Computed values

Task: estimate the r2SCAN result for Ba2GaF8 (P-1).
Answer: free-carrier plasma frequency 0.70 eV, Fermi-surface rms average of v_F 0.66 ×10⁵ m/s, electrical resistivity times electron MFP 73.5 ×10⁻¹⁶ Ω m², lowest plasma frequency ω_p 0.31 eV, maximum Drude plasma frequency 1.08 eV and resistivity scaling figure of merit ρλ for the best axis 33.8 ×10⁻¹⁶ Ω m²